According to r2SCAN+rVV10//rev-vdW-DF2, CN/TaSi2(10-12) adlayer system with Si termination (lateral cell area: 1.53 nm²) (remark: not checked against measurements; the surface itself rearranges; lies above a mixture of thinner and denser layers in rev-vdW-DF2) has a coverage-dependent average formation energy per adsorbate, θ = 7.9 nm⁻², relative to CH4, NH3 and H2 in the gas phase of 2.70 eV.